{"compound": "monoclinic HfO2", "space_group": "P21/c", "system": "Si on Hf's site next to Sn on Hf's site, charge -1, spin 1/2, about C1 symmetry", "method": "r2SCAN on HSE06 geometries", "remark": "this charge is never the stable one", "N↑ − N↓ summed over all Hf atoms [electrons]": 0.06, "N↑ − N↓ summed over all O atoms [electrons]": 0.53, "N↑ − N↓ summed over all Si atoms [electrons]": 0.01, "N↑ − N↓ summed over all Sn atoms [electrons]": 0.40}